First-principles data

InGaZnO4 (amorphous), O atom (bonded to 1 In and 3 Zn; 3.88 Å from the defect) at an O vacancy (charge +2; the missing O was bonded to 1 In, 1 Ga and 1 Zn; nearest metals Ga at 2.1 Å, Zn at 2.1 Å, In at 2.5 Å, Ga at 3.0 Å and Zn at 3.4 Å) by DFT (r2SCAN) (remark: not checked against measurements; a learned potential made the glass; without the cell's charged background, about 0.2 eV higher per unit of positive charge; with the core hole its sign may differ) → initial-state O 1s core-level binding energy shift relative to the O average in the defect-free film 0.43 eV, initial-state chemical shift of the O 1s XPS binding energy from the same atom's defect-free value 0.32 eV